We ran HSE06 on r²SCAN geometries on an O atom (bonded to 1 Ga and 2 Zn; 3.33 Å from the defect) at interstitial H (charge +1; as a hydroxyl; nearest metals Zn at 2.4 Å, Zn at 2.6 Å, Zn at 2.8 Å, Ga at 2.9 Å and In at 3.0 Å) in amorphous indium gallium zinc oxide with an atomic ratio of In:Ga:Zn = 1:1:2 (remark: such values missed their lab check; a learned potential made the glass; includes a lasting rearrangement of the glass) and found that its quadrupole coupling C_Q of ¹⁷O is 5.18 MHz.

When an O atom (bonded to 1 Ga and 2 Zn; 2.66 Å from the defect) at interstitial H (charge +1; as a hydroxyl; nearest metals Zn at 2.5 Å, Ga at 2.5 Å, Zn at 2.6 Å, Zn at 2.9 Å and Zn at 3.1 Å) in amorphous oxide of Ga and Zn in the atomic ratio 1:2 is calculated with r2SCAN (remark: such values missed their lab check; a learned potential made the glass), the quadrupole coupling C_Q of ¹⁷O is 5.36 MHz and the field-gradient asymmetry η is 0.42.

When an O atom (bonded to 1 Ga and 3 Zn at 1.91 to 2.05 Å) in amorphous In-Ga-Zn oxide (In:Ga:Zn = 5:1:6) (defect-free, quenched sample 7) is calculated with r²SCAN with semicore states (remark: such values missed their lab check; a learned potential made the glass), the quadrupole coupling C_Q of ¹⁷O is 2.57 MHz.

When an O atom (bonded to 2 Ga and 1 Zn; 3.49 Å from the defect) at interstitial H (charge -1; as a hydroxyl; nearest metals Ga at 2.5 Å, Zn at 2.5 Å, Zn at 2.5 Å, Ga at 3.0 Å and Ga at 3.0 Å) in amorphous oxide of Ga and Zn in the atomic ratio 2:1 is calculated with r2SCAN (remark: such values missed their lab check; a learned potential made the glass; metals trap two of the electrons; includes a lasting rearrangement of the glass), the quadrupole coupling C_Q of ¹⁷O is 3.36 MHz and the field-gradient asymmetry η is 0.75.

We ran r2SCAN on an O atom (bonded to 1 In, 1 Ga and 1 Zn; 3.35 Å from the defect) at an O vacancy holding one H (charge +1; as H on metal; the missing O was bonded to 3 In and 1 Zn; nearest metals In at 2.2 Å, In at 2.3 Å, Zn at 2.5 Å, In at 2.6 Å and Ga at 3.3 Å) in amorphous indium gallium zinc oxide with an atomic ratio of In:Ga:Zn = 4:1:1 (remark: such values missed their lab check; a learned potential made the glass) and found that its quadrupole coupling C_Q of ¹⁷O is 4.49 MHz and its field-gradient asymmetry η is 0.42.

We ran LAK on r²SCAN geometries on an O atom (bonded to 1 In and 3 Zn at 1.93 to 2.18 Å) in amorphous indium gallium zinc oxide with an atomic ratio of In:Ga:Zn = 1:1:4 (defect-free quenched configuration #5) (remark: such values missed their lab check; a learned potential made the glass) and found that its quadrupole coupling C_Q of ¹⁷O is -3.71 MHz.

When an O atom (bonded to 2 Ga and 1 Zn at 1.82 to 2.06 Å) in amorphous oxide of Ga and Zn in the atomic ratio 1:1 (defect-free quenched configuration #3) is calculated with r²SCAN with semicore states (remark: such values missed their lab check; a learned potential made the glass), the quadrupole coupling C_Q of ¹⁷O is 5.38 MHz.

We ran LAK on r²SCAN geometries on an O atom (bonded to 3 Ga; 2.81 Å from the defect) at an O vacancy with two H 3.5 and 4.1 Å away (charge 0; as two H on metals; the missing O was bonded to 1 In and 2 Ga; the metals nearest to the vacant site are Ga at 2.0 Å, In at 2.0 Å, Ga at 2.3 Å, In at 3.0 Å and In at 3.5 Å) in amorphous oxide of In and Ga in the atomic ratio 1:2 (remark: such values missed their lab check; a learned potential made the glass) and found that its quadrupole coupling C_Q of ¹⁷O is 6.03 MHz.